Calculations on Pb₂ZrNbO₆ (space group P4mm, No. 99) ((001)-plane biaxial strain: -1.2%) with DFT (r2SCAN) yield a lattice constant a of 5.732 Å, a unit-cell edge length c of 4.291 Å, a ρ of 8.179 g cm⁻³, a mean nearest-neighbor separation of 2.081 Å, a shortest bond length from Pb to its first coordination sphere of 2.538 Å and a maximum first-shell bond length around lead of 2.538 Å.
Calculations on WMoS₄ (space group P6̄m2, No. 187) (at p = 6 GPa) with PBE+D3(BJ) yield a lattice constant a of 3.104 Å, a unit-cell edge length c of 11.51 Å, a ρ of 7.056 g cm⁻³, a mean nearest-neighbor separation of 2.385 Å, a shortest bond length from W to its first coordination sphere of 2.390 Å and a maximum first-shell bond length around tungsten of 2.390 Å.